Calculated properties

Q: What does RPBE//r2SCAN+rVV10 give for the reaction Fe* + F* + HCl(g) → FeCl* + HF(g) at a top Fe atom (originally bonded to 5 F) on fivefold-coordinated site on FeF3(01-12) (cell area 1.33 nm²) (remark: not checked against measurements; a state may be metastable)?
A: The reaction energy of ligand uptake is 0.24 eV.

Task: estimate the ωB97M-V/SMD//B3LYP-D4 with no outer waters result for the aqueous conversion of [Hg(NO3)2(H2O)4] (distorted octahedral, singlet, ligand bound by 2 O) to [Hg(NO3)2(H2O)3] (octahedral, singlet, ligand bound by 3 O) (balanced by liquid water; ligand, in any protonation state: nitrate) (remark: not checked against measurements).
Answer: standard Gibbs free energy change at 25 °C -7.3 kJ/mol

Task: estimate the LDA on r2SCAN+rVV10 geometries result for an Mg_Al + V_N complex at the (11-20)-plane 180° domain wall in wurtzite AlN (armchair inversion DW, two-site defect carrying charge +2 at (0.333, 0.667, 0) and (-0.333, 0.333, 0) in the high-symmetry nonpolar cell, 1 per 107 Å² of DW, motion in the flat-wall approximation) (remark: not checked against measurements; uncorrected for its images' field, which can attract the wall).
Answer: E_a for domain-wall motion past the defect (overall, easy direction) 2.282 eV and overall activation energy for the domain wall to cross the defect, harder direction 2.475 eV

Task: estimate the RPBE//rev-vdW-DF2 result for atomic H adsorbed on Al-terminated θ-CuAl2(001) precovered with 3.8 (Cp) per nm² (A = 1.83 nm²) (remark: the same calculation in rev-vdW-DF2 missed its lab check on clean surfaces; the surface itself rearranges; the search may have missed a lower arrangement of the layer).
Answer: formation energy relative to H2(g) -0.06 eV

Task: estimate the r2SCAN with a full core hole result for an O atom (neighbours In at 2.12 Å (which has 5 O), In at 2.18 Å (5 O), In at 2.18 Å (6 O), In at 2.24 Å (6 O)) in indium zinc oxide (amorphous, 5 In per 1 Zn) (melt-quench model no. 5, without defects, 1 eV smearing, energy calibration from the experimental ZnO peak position) (remark: not checked against measurements; a learned potential made the glass).
Answer: peak absorption cross section at the oxygen K edge (1st peak out of 2) 1.12 Mb and cross section at the 2nd of 2 maxima in the O K-edge NEXAFS 0.77 Mb

Q: What does RPBE at r2SCAN's lattice give for the C_{O}-Ti_{Hf} associate in HZO [Pc] (polar orthorhombic phase, Hf and Zr in alternate (001) planes, charge -2, at a 4-fold site of O, C1 symmetry, local vibrational mode: the only one, mainly a stretch of Ti-C) (remark: its lab check passed, but had no case like this)?
A: The ω_harm is 859 cm-1.

Q: What does ωB97M-V//r2SCAN+rVV10 give for the reaction O-AlMe2* + H2O → O-AlMe(OH)* + CH4 (co-reactant's ligand exchange; following O-H* + AlMe3 → O-AlMe2* + CH4; the grafted Al is bonded to one O and one OH of the surface) on OH-terminated amorphous HfO2 (6.7 OH/nm²) (surface supercell of 1.19 nm²) (remark: not checked against measurements; one patch of a glass that a learned potential made; other bonds change too)?
A: The energy of the separated products relative to the separated reactants is -0.80 eV, the energy of the adsorbed products relative to the separated reactants, before desorption is -1.01 eV and the energy cost of desorbing the gaseous product from the surface is 0.21 eV.

Q: What does rev-vdW-DF2 give for the reaction CH3OH* → CH3O* + H* on Ir(211) precovered with 1.6 (EtCp) per nm² (1.82 nm² cell) (remark: this method missed its lab check on clean surfaces' barriers)?
A: The E_TS − E_IS, with the adsorbed reactant as initial state is 0.39 eV and the reverse E_a relative to isolated adsorbed products is 1.22 eV.

Task: estimate the B3LYP-D4/C-PCM result for the first transition state in the aqueous oxidation of the Si-As bond of SiF3-AsH2 (a cluster model of arsenic-doped silicon) by H2O2 (3 further explicit waters, etchant at 1 mol/L, multistep oxidation; at this point: Si-O forms and H transfer).
Answer: Si-As bond distance (bond to the leaving group) 2.371 Å, imaginary-mode frequency ν_i (magnitude) 211 cm-1, silicon–oxygen separation along the forming bond 1.992 Å and bond angle between the attacking and departing groups 87 deg

Task: estimate the PBEsol result for an added Cl atom in RhSi [Pnma] (having taken the site of one Si, which it pushed off) (remark: not checked against measurements; may not be converged with the cell's size; may depend on the cell's size).
Answer: formation energy relative to the most stable Cl site in the extreme Rh-rich limit, where a native defect has zero formation energy 4.29 eV, formation energy relative to the most stable Cl site in the extreme Si-rich limit, where a native defect has zero formation energy 2.99 eV and formation energy above that of the most favorable Cl site, for chemical potentials at the middle of their allowed range 2.78 eV

Task: estimate the HSE06 (partly with r2SCAN force constants) + T-matrix and Boltzmann transport result for a vacancy on Se's site in zinc-blende ZnSe [F-43m] (charge +2, no free-carrier scattering, 1e20 defects/cm³) (remark: the same calculation in r2SCAN missed its lab check on dopants that give free carriers; the defect's scattering is probably a little low; a lower structure may have been missed; this charge state may not be the stable one).
Answer: k_L (T = 200 K) 12.0 W/mK, k_L (T = 400 K) 7.29 W/mK and k_L (T = 600 K) 5.20 W/mK

Q: What does ωB97M-V/SMD//B3LYP-D4 give for the aqueous cleavage of the Si-O bond of Si(OH)3-OGe(OH)3 (a cluster model of SiGe's oxide) by F⁻ with NH4⁺ (explicit solvation by 3 extra waters, 1 molar etchant in preassociated form, associative channel) (remark: this method missed its lab check)?
A: The ΔE_el(separated reactants → reactant complex) is -77.3 kJ/mol, the electronic energy of transition state 1 (silicon–fluorine bond formation) referenced to the infinitely separated reactants is -50.5 kJ/mol, the electronic energy of the adduct intermediate relative to the separated reactants is -76.3 kJ/mol, the electronic energy of the second saddle point (Si-O breaking) relative to the separated-reactant asymptote is -30.1 kJ/mol and the E_el(product complex) − E_el(separated reactants) is -58.6 kJ/mol.